Computed values

According to DFT (r2SCAN), cubic As3 Ga4 P1 (space group P-43m, No. 215) has a band edge's slope at 300 K (valence edge at a fixed lattice) of 0.13 meV/K, a band edge's zero point shift (valence edge at a fixed lattice) of 23 meV and a band edge's shift at 300 K (valence edge at a fixed lattice) of 49 meV.
At the r2SCAN+U level, trigonal F6 In1 Mo1 Zn1 (space group P312, No. 149) (absolute temperature 300 K) shows a lattice thermal conductivity (a) of 1.2 W/(m K), a lattice thermal conductivity (b) of 1.2 W/(m K) and a lattice thermal conductivity (c) of 0.48 W/(m K).
At the hybrid DFT (HSE06) level, La2Si3O9 (space group C2/m) shows an electronic permittivity of 3.53, a refractive index of 1.88, a birefringence of 0.062, a reflectance below the gap of 0.093 and an electronic polarisability of 17.2 Å³ per formula unit.
According to HSE06 + SOC, electron carriers in orthorhombic Cu1 K2 Nb1 Se4 (space group Fddd, No. 70) has a highest power factor over relaxation time (300 K) of 8.7 ×10¹⁰ W/(m K² s), a highest power factor over relaxation time (600 K) of 16 ×10¹⁰ W/(m K² s) and a highest power factor over relaxation time (900 K) of 19 ×10¹⁰ W/(m K² s).
At the hybrid DFT (HSE06) level, KMnF4 (space group P21/c) shows an electronic permittivity of 2.25, a refractive index of 1.50, a birefringence of 0.018, a reflectance below the gap of 0.040 and an electronic polarisability of 6.00 Å³ per formula unit.
According to r2SCAN + SOC, trigonal As2 Ba1 Ca2 (space group P-3m1, No. 164) has a undoped Seebeck coefficient (900 K) of -819 μV/K.
According to DFT (r2SCAN), cubic Hf1 O1 Se1 (space group P213, No. 198) has a largest Pockels coefficient of 3.15 pm/V, a largest n3r of 65.4 pm/V, a largest n3r over the permittivity along the field of 3.88 pm/V and a refractive index of 2.749.
At the DFT (r2SCAN) level, Li2HgPb5 (space group Cmcm) shows a formation energy of -0.1 eV per atom.
At the r2SCAN+rVV10 level, hexagonal Ge2Sb2Te5 (space group P-3m1) (at 300 K) shows a cubic forces at classical thermal displacements percent of harmonic of 20, a four phonon percent of heat carrying phonons scattering of 11 and a tunnelling percent of conductivity of 8.
According to DFT (r2SCAN), MgZn2TeO6 (space group C2/c) (at 300 K) has a frequency below which heat is carried in 100 nm grains (50%) of 73 cm-1 and a frequency below which heat is carried in 100 nm grains (90%) of 195 cm-1.
At the DFT (r2SCAN) level, hexagonal Fe3 Ga1 Ge2 (space group P6/mmm, No. 191) shows a rms displacement at 298 K (Fe, c) of 0.066 Å, a rms displacement at 298 K (Fe, perpendicular to c) of 0.061 Å, a rms displacement at 298 K (Ga, c) of 0.104 Å, a rms displacement at 298 K (Ga, perpendicular to c) of 0.067 Å, a rms displacement at 298 K (Ge, c) of 0.060 Å and a rms displacement at 298 K (Ge, perpendicular to c) of 0.085 Å.
According to r2SCAN + SOC, electrons in K2NaGaAs2 (space group Ibam) has a highest power factor over relaxation time (with a coefficient of at least 100 microvolt per K, 300 K) of 18 ×10¹⁰ W/(m K² s).
At the DFT (r2SCAN) level, tetragonal Ba1 Ca1 Si1 (space group P4/nmm, No. 129) shows a mean on site force constant (Ba) of 41 N/m, a mean on site force constant (Ca) of 72 N/m and a mean on site force constant (Si) of 63 N/m.
According to r2SCAN + SOC, electron carriers in rhombohedral Nd1 O1 P1 Zn1 (space group R-3m, No. 166) has a highest power factor over relaxation time (300 K) of 17 ×10¹⁰ W/(m K² s), a highest power factor over relaxation time (600 K) of 47 ×10¹⁰ W/(m K² s) and a highest power factor over relaxation time (900 K) of 68 ×10¹⁰ W/(m K² s).
According to r2SCAN+U, NiRhAsO6 (space group P-31c) (at 600 K) has a frequency below which heat is carried in 100 nm grains (50%) of 107 cm-1 and a frequency below which heat is carried in 100 nm grains (90%) of 231 cm-1.
At the r2SCAN+rVV10 level, Mg3HgSe4 (space group P-43m) (remark: without LO-TO splitting) shows a highest zone-center phonon frequency of 302 cm⁻¹.
At the r2SCAN+rVV10 level, hexagonal As2 Ca1 Sr1 (space group P-62m, No. 189) shows a highest phonon frequency of 249 cm-1, a mean phonon frequency of 143 cm-1, a Debye temperature of the mean phonon frequency of 274 K, a widest phonon gap of 0 cm-1, a zero point energy of 26.5 meV/atom and an isochoric specific heat at 298 K of 0.344 J/(g K).
According to r2SCAN+rVV10, Ga4SbAs3 (space group P-43m) has a mean linear thermal expansion at 300 K of 6.5 ppm/K, a mean linear thermal expansion from 300 to 1000 K of 6.9 ppm/K, a fully quasi harmonic thermal expansion at 300 K of 6.6 ppm/K, a mean Gruneisen parameter at 300 K of 0.81, a thermal pressure at 300 K of 1.3 MPa/K and a zero point swelling of 0.36 % of volume.
At the r2SCAN+U and HSE06 level, tetragonal BiCoO3 (space group P4mm) shows a largest longitudinal e of 3.90 C/m², a largest longitudinal d of 78.6 pC/N, a largest shear d of 194 pC/N, a size of hydrostatic d of 19.3 pC/N, a largest longitudinal g of 126 mV m/N and a largest thickness coupling k2 of 32.4 %.
According to DFT (r2SCAN), α-NaFeO2-type SrHfN2 (space group R-3m, No. 166) (absolute temperature 300 K) has a lattice thermal conductivity of 7.0 W/(m K), an isotopically pure lattice thermal conductivity of 7.0 W/(m K), a lattice thermal conductivity in 100 nm grains of 5.6 W/(m K), a lattice thermal diffusivity of 2.9 mm²/s, an isochoric heat capacity of 2.40 MJ/(m³ K) and a heat capacity weighted anharmonic linewidth percent of frequency of 3.6.
According to r2SCAN + SOC, hexagonal Se4 Te2 W3 (space group P-6m2, No. 187) (remark: The undoped crystal's own electrons and holes change the coefficient by 10 μV/K or more up to 10¹⁸ per cm³ at 600 K and up to 10¹⁹ at 900 K, and the second set's often at heavier doping and lower temperature too. Those values, of which some even have their sign reversed, hang on the gap, and on giving electrons and holes the same relaxation time. r2SCAN usually makes a gap too narrow. HSE06 gives these bands a gap of 0.77 eV) has a undoped Seebeck coefficient (a, 300 K) of -233 μV/K, a undoped Seebeck coefficient (a, 600 K) of -209 μV/K and a undoped Seebeck coefficient (a, 900 K) of -207 μV/K.
At the DFT (r2SCAN) level, trigonal Al1 P1 Si1 (space group P3m1, No. 156) shows a volume of 21 Å³ per atom.
At the DFT (r2SCAN) level, La2NTeF (space group I-4m2) shows a vibrational free energy (50 K) of 37 meV/atom, a vibrational free energy (100 K) of 33 meV/atom, a vibrational free energy (200 K) of 14 meV/atom, a vibrational free energy (298 K) of -15 meV/atom, a vibrational free energy (600 K) of -146 meV/atom and a vibrational free energy (1000 K) of -378 meV/atom.
At the DFT (r2SCAN) level, orthorhombic Ca1 Ga4 O8 Sr1 (space group Imm2, No. 44) shows a rms displacement at 298 K (Ga, a) of 0.085 Å, a rms displacement at 298 K (Ga, b) of 0.074 Å, a rms displacement at 298 K (Ga, c) of 0.076 Å, a rms displacement at 298 K (O, a) of 0.115 Å, a rms displacement at 298 K (O, b) of 0.113 Å and a rms displacement at 298 K (O, c) of 0.101 Å.